DFT results

- cubic Y2O3 in Ia-3, Bi on Y's site, in its lowest form at each charge: r2SCAN meta-GGA (remark: not checked against measurements) lowest principal value of the elastic dipole (positive if it expands the crystal) (charge +2, Fermi level at the valence band top) -2.5 eV, middle principal value of the elastic dipole (positive if it expands the crystal) (charge +2, Fermi level at the valence band top) -2.5 eV, highest principal value of the elastic dipole (positive if it expands the crystal) (charge +2, Fermi level at the valence band top) -0.4 eV
- Mg_Si defect 5.1 Å beneath the Si/Ti-terminated (0001) surface of Ti₅Si₃: rev-vdW-DF2 (remark: this method missed its lab check on pure metals; run without spin, though it may be magnetic) substitution energy (Mg taken from solid Mg, Si returned to solid Si) 3.43 eV
- slab of AlN(101̄0) with one NH₂ adsorbed at each top-layer Al site and one H at each top-layer N site, etch step *Al + *NH2 + HI(g) → *Al-I + NH3(g) (HI turning NH2 into NH3), 0.93 nm² cell: r2SCAN+rVV10 zero-point correction to the reaction energy (from the separated reactants to the separated products) 0.10 eV
- cubic ZnS (F-43m) with Br on 1.56% of the S sites (4.0×10²⁰ cm⁻³), periodic array of neutral dopants, at the undoped r2SCAN lattice, no spin-orbit coupling: LAK on r2SCAN geometries (remark: not checked against measurements) band velocity relative to the undoped band's (corrected for the array's band folding, at the Fermi surface) 0.99, spectral weight kept by the unfolded band (at the Fermi surface) 97 %, share of the band on Br (at the Fermi surface) 1.1 %, share of the band on the replaced atom before doping (at the Fermi surface) 0.9 %
- GaN:Zr (P63mc, [Zr] = 2.7×10²¹ cm⁻³, 6.25% of Ga sites), periodic array of neutral dopants, at the undoped r2SCAN lattice, no spin-orbit coupling: r2SCAN meta-GGA (remark: not checked against measurements; one dopant per cell can't show mixed charge states; dopant states pin the Fermi level, so the carrier count is an estimate) number of free electrons per dopant 0.63
- CH₃CHO on Al-terminated NiAl(100): r2SCAN+rVV10//rev-vdW-DF2 (remark: the same calculation in rev-vdW-DF2 missed its lab check on binding energies) harmonic free energy of adsorption at 10 Pa (200 °C) -1.30 eV, harmonic free energy of adsorption at 10 Pa (300 °C) -1.02 eV, harmonic free energy of adsorption at 10 Pa (400 °C) -0.75 eV
- polar orthorhombic hafnium oxide in Pca2₁, orthorhombic, pair made of a Sr atom occupying a Hf lattice site and a Sr atom occupying a Hf lattice site, charge 0, spin 1, about C1 symmetry, nucleus: Sr with 8 O at 2.32 to 3.02 Å, part of the defect, 2.32 Å from the atom with the most spin: r2SCAN on HSE06 geometries (remark: the electron may be partly the host's own) quadrupole coupling eQVzz/h of ⁸⁷Sr 49.9 MHz, net spin on the atom (in its Voronoi cell) 0.028 electrons
- clean bixbyite In₂O₃(111) surface, C atom (bonded to 3 H and N; C-N 1.46 Å; one of 5 alike) of intact adsorbed HfCp(NMe2)3, coverage 0.56 per nm²: r2SCAN ΔSCF on r2SCAN+rVV10 geometries (remark: not checked against measurements; at best metastable, as a reacted form is lower) core-level C 1s binding-energy shift (relative to C bonded to 3 H and N in gaseous HfCp(NMe2)3) 0.31 eV, initial-state part of the C 1s shift (relative to C bonded to 3 H and N in gaseous HfCp(NMe2)3) 1.48 eV, final-state (screening) part of the C 1s shift (relative to C bonded to 3 H and N in gaseous HfCp(NMe2)3) -1.17 eV
- 6-atom Fe cluster on bare β-Si₃N₄(0001), lowest form found, unreacted with the surface: rev-vdW-DF2 (remark: the same calculation in r2SCAN+rVV10 missed its lab check; its magnetic state differs between methods; the surface is metastable, as it has a lower form; the flat form isn't level) binding energy per atom against isolated adatoms (positive if bound) -0.20 eV, energy per atom relative to the bulk metal 0.63 eV, binding energy per atom against free atoms (positive if bound) 4.41 eV, energy to split into adsorbed clusters of 4 and 2 atoms -0.98 eV, energy to split into adsorbed clusters of 3 and 3 atoms -1.53 eV
- MgO in Fm-3m, Au on Mg's site, charge -1: r2SCAN + T-matrix (remark: not checked against measurements; the defect's scattering is probably a little low; a charged defect's resonance can depend on the cell's size) lowest resonant phonon-scattering frequency (sharp or broad, from the scattering phase shifts) 1.8 THz
- boron nitride (BN) in F4̄3m, cubic, Ta interstitial defect, in the growth that favours it most, with chemical potentials relative to the elements of -0.92 eV for Ta: r2SCAN with HSE06 band edges (remark: a lower state may be missing; not converged with the cell's size; the guest may have taken a host atom's site; not checked against measurements) formation energy with Fermi level at valence band top (charge +1) 16.69 eV, formation energy with Fermi level at valence band top (charge 0) 20.41 eV, formation energy with Fermi level in mid gap 19.59 eV
- CCCHCC adsorbate on the CoAl(110) slab with mixed Al–Co termination and a pre-existing adlayer of 5.5 AlCl units per nm², 0.91 nm² cell: rev-vdW-DF2 net Bader charge on the adsorbate -2.11 e, work function change on adsorption -0.22 eV, highest harmonic wavenumber of the adsorbate 3028 cm-1